{"compound": "HfZr2TiS8", "space_group": "P3m1", "method": "rev-vdW-DF2", "volume [A^3/atom]": 21}
{"compound": "WMoCo5Ir", "space_group": "Amm2", "method": "PET-OMat-S (machine-learned potential)", "G_Hill [GPa]": 133.1, "VRH-averaged elastic modulus E [GPa]": 340.2, "Poisson's ratio (Voigt–Reuss–Hill average)": 0.278, "polycrystalline longitudinal sound velocity [km s⁻¹]": 5.746, "polycrystalline transverse sound velocity [km s⁻¹]": 3.187, "θD from the mean sound velocity [K]": 459.8}
{"compound": "MgGeN2", "space_group": "R3m", "system": "+1% biaxial strain in the (0001) plane", "method": "PBE", "E(ε) − E(0) [meV per atom]": 2.260, "half-trace of the in-plane stress tensor (compression negative) [GPa]": 2.932}
{"compound": "SnHfSiO6", "space_group": "P2", "system": "uniaxial strain ε = +1.5% along [010]", "method": "LDA", "unit-cell parameter a [Å]": 5.518, "cell parameter along the b axis [Å]": 6.374, "c lattice constant [Å]": 5.637, "density [g/cm3]": 3.958, "mean nearest-neighbor separation [Å]": 1.751, "minimum first-shell distance around O [Å]": 1.618}